First-principles data

film of 4H SiC(11-20) on BiOF(001); r2SCAN+rVV10 with HSE06 band edges; valence-band offset (SiC minus BiOF): 2.47 eV; conduction-band offset (SiC minus BiOF): 1.41 eV
film of Ca3SnO(100) on LiI(100); r2SCAN+rVV10 with HSE06 band edges; valence-band offset (Ca3SnO minus LiI): 4.73 eV; conduction-band offset (Ca3SnO minus LiI): 0.00774 eV
Fm-3m PrN(100) on Fd-3m Ge(100); r2SCAN+rVV10 with HSE06 band edges (remark: 4f levels left out); valence-band offset (PrN minus Ge): -0.274 eV; conduction-band offset (PrN minus Ge): -0.527 eV
film of CaMoO4(001) on cubic C(110), lattice match 3; r2SCAN+rVV10 with HSE06 band edges; valence-band offset (CaMoO4 minus C): -2.60 eV; conduction-band offset (CaMoO4 minus C): -3.09 eV
P63mc CdSe(10-10) on Fm-3m LaP(100); r2SCAN+rVV10 with HSE06 band edges; valence-band offset (CdSe minus LaP): -0.969 eV; conduction-band offset (CdSe minus LaP): 0.414 eV
I-42d AgInTe2(110) on F-43m BN(110); r2SCAN+rVV10 with HSE06 band edges; valence-band offset (AgInTe2 minus BN): 2.50 eV; conduction-band offset (AgInTe2 minus BN): -2.50 eV
F-43m BAs(110) on F-43m InP(110); r2SCAN+rVV10 with HSE06 band edges; valence-band offset (BAs minus InP): 0.861 eV; conduction-band offset (BAs minus InP): 1.23 eV
film of ZnSnP2(100) on Cs2S3(010); r2SCAN+rVV10 with HSE06 band edges; valence-band offset (ZnSnP2 minus Cs2S3): -0.767 eV; conduction-band offset (ZnSnP2 minus Cs2S3): -1.47 eV
film of InGaAs2(100) [zincblende (110)] on LaYO3(100), lattice match 2; r2SCAN+rVV10 with HSE06 band edges; valence-band offset (InGaAs2 minus LaYO3): 2.77 eV; conduction-band offset (InGaAs2 minus LaYO3): -3.03 eV
P41212 SiO2(101) on Fm-3m HfO2(111), fit 2; r2SCAN+rVV10 with HSE06 band edges; valence-band offset (SiO2 minus HfO2): -0.186 eV; conduction-band offset (SiO2 minus HfO2): 1.94 eV
film of ZnTe(110) on CdSnAs2(110); r2SCAN+rVV10 with HSE06 band edges; valence-band offset (ZnTe minus CdSnAs2): -0.197 eV
film of GdTaO4(001) on ferroelectric orthorhombic HfO2(210); r2SCAN+rVV10 with HSE06 band edges (remark: 4f levels left out); valence-band offset (GdTaO4 minus HfO2): -0.895 eV; conduction-band offset (GdTaO4 minus HfO2): -1.33 eV
film of CaTiO3(010) on KPrO2(10-14), lattice match 2; r2SCAN+rVV10 with HSE06 band edges (remark: 4f levels left out); valence-band offset (CaTiO3 minus KPrO2): 0.168 eV; conduction-band offset (CaTiO3 minus KPrO2): -0.930 eV
film of ThSe2(101) on tetragonal BaTiO3(210), lattice match 3; r2SCAN+rVV10 with HSE06 band edges; valence-band offset (ThSe2 minus BaTiO3): 2.31 eV; conduction-band offset (ThSe2 minus BaTiO3): 0.0728 eV
film of SiC2N4(110) on CdTe(110); r2SCAN+rVV10 with HSE06 band edges; valence-band offset (SiC2N4 minus CdTe): -1.66 eV; conduction-band offset (SiC2N4 minus CdTe): 2.61 eV
film of BaMg2Bi2(0001) on CaO(100), lattice match 2; r2SCAN+rVV10 with HSE06 band edges; valence-band offset (BaMg2Bi2 minus CaO): 3.87 eV; conduction-band offset (BaMg2Bi2 minus CaO): -0.869 eV